Computed values

Task: estimate the DFT (PBEsol) result for PtIr3GeSi3 (space group Pm) (+0.8% uniaxial strain along [010]).
Answer: density of states within about 0.2 eV of the Fermi energy 0.275 states/eV per atom, strain energy per atom 0.487 meV/atom and σ_uniaxial (tensile > 0) 1.131 GPa

Q: What does DFT (PBE) give for Sr2ZrIrO6 (space group P4/mmm)?
A: The cell volume per atom is 14 Å³/atom.

Q: What does DFT (PBE) give for SnSiO4 (space group Cmmm) (-3% biaxial strain in the (001) plane, other dimensions held)?
A: The static dielectric constant is 13.

Task: estimate the DFT (PBEsol) result for NbO6RuSr2 (space group P4/mmm, tetragonal) (uniaxial strain ∥ [001]: +2%, transverse dimensions constant).
Answer: calculated E_g 0.0 eV